Computed values

With PBE, we obtain for SnTiSrBaO₆ (P4mm) (remark: doubtful) an effective mass of electrons of 0.67 m_0.
With mBJ, we obtain for sinoite (disilicon dinitride oxide) ((010)-plane biaxial strain: -1.2%) an effective mass of electrons of 0.48 m_0.